DFT results

Q: What does r²SCAN give for As on O's site in Zn2SnO4 (P4122) (on the 8d site with 3 Zn + 1 Sn neighbours at a mean 2.04 Å)?
A: The r_min(As–Zn), charge state q = 0 is 2.29 Å, the off-center displacement of As (charge state 0) is 0.41 Å, the r_min(As–Zn), charge state q = -1 is 2.26 Å and the off-center displacement of As (charge state -1) is 0.39 Å.